{"formula": "rhombohedral InPo2Sc", "sg": "R-3m, #166", "xc": "r²SCAN+rVV10", "mean atomic volume [Å³/atom]": 32.4}
{"formula": "monoclinic AlClS", "sg": "C2/m, #12", "xc": "r²SCAN+rVV10", "mean atomic volume [Å³/atom]": 23.7}